DFT results

ordered Sr₀.₅Ca₀.₅IrFeGe₂ [C222] | r2SCAN | calculated band gap: 0.00 eV
ordered Cd₀.₄Hg₀.₄Zn₀.₂Se [Cm] | LC-ωPBE | calculated band gap: 5.36 eV
NaCl-type GaN, under uniaxial strain of +1% in the [001] direction | r2SCAN | calculated band gap: 1.02 eV; vs measured: unstrained GaN (P63mc): band gap 3.4 eV (bulk)
ordered CuS₀.₅Te₀.₅ [P4̄m2], +2.4% biaxial strain in (100), no Poisson relaxation | PBEsol+DMFT | calculated band gap: 0.00 eV
In2HfO5 [Cmcm] | HSE06 | calculated band gap: 4.05 eV
ordered Sn₀.₇₅Ge₀.₂₅S₂ [P1] | DD-PBE0 | calculated band gap: 3.21 eV
Au1 Si1 Sr1 [P6₃/mmc] | HISS | calculated band gap: 0.00 eV
Ga1 Zn1 Zr1 [F4̄3m] | rMS-RPBEl | calculated band gap: 0.00 eV
Ba2 O1 P2 Sr2 [I4/mmm], +2% biaxial strain parallel to (001) | RS-DDH | calculated band gap: 1.46 eV
ordered Sn₀.₂Ge₀.₈ [R3m] | PBEsol+SOC | calculated band gap: 0.00 eV
Ga5PAs4 [I-4] | HSE06 | calculated band gap: 1.56 eV; vs measured: GaP0.2As0.8 (alloy, F-43m): band gap 1.67 eV (polycrystal, 1e+17 carriers per cm³, 300 K, direct, electroreflectance)
F3 K1 Li2 [Immm], +0.8% biaxial strain parallel to (010) | PBEsol | calculated band gap: 7.12 eV
Ga2 Mg1 Se2 Te2 [C2], +2% biaxial strain in (100), no Poisson relaxation | DD-RSH-CAM | calculated band gap: 2.51 eV
Ag1 Al1 Pd1 Pt1 [P4mm] | PBEsol | calculated band gap: 0.00 eV
Ba1 In1 Pt4 [F4̄3m] | r2SCAN | calculated band gap: 0.00 eV
Hf1 N2 S1 Ti1 [I4mm], -1% biaxial strain parallel to (001) | GLLB-SC | calculated band gap: 1.96 eV
InGa6Sb5As2 [R3m] | r2SCAN | calculated band gap: 0.00 eV
spinel Ni₂GeO₄, -1% biaxial strain parallel to (001) | PBEsol+DMFT | calculated band gap: 4.05 eV
C2 Cl4 Lu1 Sc3 [Pm] | HSE06+D3(BJ) | calculated band gap: 1.60 eV
Li3 O4 U1 [I4/mmm], uniaxial ε_[100] = +3%, ε_⊥ = 0 | HSE06 | calculated band gap: 3.46 eV
Ca1 Ge1 In1 [C2/m], fixed SrInGe cell | r2SCAN | calculated band gap: 0.00 eV
LiMgBN2 [I-4m2] | HSE06 | calculated band gap: 3.71 eV
KCd2InTe2Se2 [Fmm2] | r2SCANh | calculated band gap: 1.64 eV
Mo2Pt3Ni [P-6m2] | r2SCAN | calculated band gap: 0.00 eV
Be3 Se4 Zn1 [P4̄3m], external pressure of 5 GPa | HSE06 | calculated band gap: 3.43 eV
Hf2 Mg3 O9 Zr1 [Cmmm] | AK13 | calculated band gap: 3.49 eV
Al1 C1 Nb1 Sc2 [P4/mmm] | rev-vdW-DF2 | calculated band gap: 0.00 eV
Hg2 Mg1 S6 Zn3 [P3m1], external pressure of 1 GPa | PBEsol | calculated band gap: 0.81 eV
Ba1 Sn1 Te1 [P6̄m2] | LDA (VWN) | calculated band gap: 0.00 eV
ordered AlP₀.₄As₀.₆ [Cm], external pressure of 6 GPa | r2SCAN+rVV10 | calculated band gap: 1.61 eV
Ga2 Na2 O2 S1 Se1 [Pm] | HSE06 | calculated band gap: 3.53 eV
CsNaLi2Se2 [P4mm] | M06-SX | calculated band gap: 2.75 eV